Within MVS, CdAg3 (P63/mmc) (-1.5% biaxial strain in the (0001) plane) is found to have a density of states within about 0.2 eV of the Fermi level of 0.234 states/eV per atom.

Cr3Sn (Pm-3n) was studied in BEEF-vdW, where its Poisson's ratio (Hill average) equals 0.299, its longitudinal speed of sound in a polycrystal equals 6.194 km/s, its transverse speed of sound in a polycrystal equals 3.317 km/s and its elastic Debye temperature equals 459.9 K.

C13H10N4O5 (C2) (at 2 GPa) was studied in rVV10 (remark: doubtful), where its mean electron mass equals 2.81 m_e.

Within DFT-HSE06, Hf₆SnBi₂ (P-62m, hexagonal) (-3% uniaxial deformation along [0001]) is found to have a density of states within about 0.2 eV of the Fermi level of 0.320 states/eV per atom.

Within PET-OMat-S (machine-learned potential), RuTi₃Ni₄Ge₄ (P3m1, trigonal) (remark: without LO-TO splitting) is found to have a top optical phonon of 317 cm-1.

Within DFT-r2SCAN, Ti₃Sn (Cmcm, orthorhombic) ((001) plane strained biaxially by -4.5%) is found to have a volume of 16.7 Å³/atom.

RbV2S2O (P4/mmm) was studied in MACE-MPA-0 (machine-learned potential), where its volume equals 20.1 Å³/atom.

Ag₂HgSnSe₄ (Pmn2₁, orthorhombic) was studied in DFT-HSE06, where its calculated band gap equals 0.46 eV.